crystal; method; barrier against return [eV]
Al recoil in AlN; PBEsol with the dimer method; 1.76
In knocked out of InAs at +0.7% strain; PBEsol with the dimer method; 0.435
knock-on displacement of Al in InSb at a strain of −2%; PBEsol with the dimer method; 0.382
knock-on displacement of Al in GaSb at a strain of +1.3%; PBEsol with the dimer method; 0.376